First-principles data

Calculations on vanadium on the Hf site in baddeleyite-type HfO₂ (total magnetic moment 2 μB for q = -1 and 3 μB for q = -2) with HISS (remark: the host also self-traps holes; such values missed their lab check) yield a FWHM at 0 K of the luminescence from hole capture by a centre of charge -2 of 0.56 eV.